Formula; Symmetry; Functional; Optical reflectivity R at 450 nm [%]; Optical reflectivity R at 550 nm [%]; Optical reflectivity R at 633 nm [%]; Optical reflectivity R at 650 nm [%]
Rh6Y2Si; Fm-3m, No. 225; r²SCAN; 57; 62; 57; 55